PET-OMAD-S+D3(BJ) (machine-learned potential) run on Cd4ZnS4Te (R3m), (11-20) surface, 8.3 Å film finished: γ_surf = 0.51 J m⁻²
DFT-r2SCAN run on Ti3Co2Cu (P-3m1), (10-10) surface, 3.6 Å film (remark: doubtful) finished: γ_surf = 2.35 J m⁻²
rev-vdW-DF2 run on TaPd2 (Immm), (010) surface, t_film = 3.8 Å (remark: doubtful: it includes the strain energy of another functional's geometry) finished: γ_surf = 2.60 J m⁻²
MS-B86bl run on ordered CdS0.5Se0.5 (I-42d), (110) surface, t_film = 8.4 Å (remark: doubtful: it includes the strain energy of another functional's geometry) finished: γ_surf = 0.24 J m⁻²
r2SCAN+D4 run on UBi2O6 (P-3m1), (11-20) surface, t_film = 7.7 Å (remark: doubtful: it includes the strain energy of another functional's geometry) finished: γ_surf = 0.70 J m⁻²
PET-OMat-S (machine-learned potential) run on MgLa3Zn4 (R-3m), (10-10) surface, t_film = 5.8 Å finished: γ_surf = 0.77 J m⁻²
DFT-HSE06 run on Sr2LuBiO6 (P2_1/c), (010) surface, t_film = 5.9 Å finished: γ_surf = 1.10 J m⁻²
DFT (LDA) run on In8Sn (I4/mmm), (110) surface, t_film = 20.4 Å (remark: doubtful: it includes the strain energy of another functional's geometry) finished: γ_surf = 0.58 J m⁻²
HSE12s run on MgLaNi2Ga2 (P-3m1), (11-20) surface, t_film = 8.4 Å (remark: doubtful: it includes the strain energy of another functional's geometry) finished: γ_surf = 1.28 J m⁻²
r2SCAN+D3(BJ)-ATM run on AuSnInSe3 (Cmcm), (110) surface, 11.5 Å film finished: γ_surf = 0.46 J m⁻²
DFT-r2SCAN run on HgGaSbTe (R3m), (11-20) surface, t_film = 11.1 Å finished: γ_surf = 0.30 J m⁻²
DFT-HSE06 run on Nb4B2SnS (P-6m2), (11-20) surface, t_film = 6.6 Å (remark: doubtful: it includes the strain energy of another functional's geometry) finished: γ_surf = 2.64 J m⁻²